1. ZrS$_2$/CuBiP$_2$S$_6$ heterostructure (monolayer on polar monolayer), polar layer strained into a √3×√3 on 1×1 coincidence cell at 30° rotation, its side without copper facing ZrS$_2$ and its dipole pointing the opposite way: rev-vdW-DF2 (remark: not checked against measurements) valence-band offset ΔE$_v$ (ZrS$_2$ minus polar layer) -0.146 eV, ZrS$_2$ VB edge position relative to E$_{vac}$ below the polar layer -6.256 eV, conduction band minimum of ZrS$_2$ relative to the vacuum level below the polar layer -5.127 eV